First-principles data

SevenNet-l3i5 (machine-learned potential) predicts that BaSrInRh3O8 (space group R3m) (remark: doubtful: the cell and its end members may not have kept one structure) has an energy of mixing from Sr2InRh3O8 and Ba2InRh3O8 in the R3m structure of 9.056 meV/atom.